## Cd5HgS6 (P3m1)
WC results
remark: doubtful: it includes the strain energy of another functional's geometry
formation energy: -0.54 eV per atom

## MgSiN₂ (R3m)
LDA results
formation energy: -1.12 eV per atom

## NbPt₃SSe₇ (Pm)
optB88-vdW results
remark: doubtful: it includes the strain energy of another functional's geometry
formation energy: -0.44 eV per atom

## ordered Sc₀.₈₇₅In₀.₁₂₅N (P2/m)
SCAN results
remark: doubtful: it includes the strain energy of another functional's geometry
formation energy: -1.92 eV per atom

## Pd₂AlSi₂ (P-3m1)
PW91 results
formation energy: -0.34 eV per atom

## Mo₆AlSi (Pm-3)
r2SCAN results
remark: doubtful: it includes the strain energy of another functional's geometry
formation energy: -0.30 eV per atom

## YHf₂Zr (P-6m2)
LAK results
formation energy: 0.10 eV per atom

## MgZr2N3I (P4/mmm)
BLYP results
formation energy: -1.43 eV per atom

## Zr2S3Se (P3m1)
LDA results
formation energy: -1.60 eV per atom

## KRbCd₂O₃ (R-3m)
LDA results
formation energy: -0.89 eV per atom

## RuMo₂Si₆ (P-3m1)
r2SCAN results
formation energy: -0.10 eV per atom

## ordered Sn₀.₅Ge₀.₅Te₂, sheet
PBE+D3 results
remark: doubtful: it includes the strain energy of another functional's geometry
formation energy: 0.11 eV per atom